DFT results

crystal & space group & system & method & lowest zone-centre optic mode frequency (negative when imaginary) [cm^-1] \\
\hline
GaInTe$_2$ & R3m & - & MACE-MPA-0+D3(BJ) (machine-learned potential) & 40.90 \\
GaIn$_2$P$_3$ & Imm2 & -1.6% uniaxial strain along [001] & PET-OMat-S (machine-learned potential) & 66.97 \\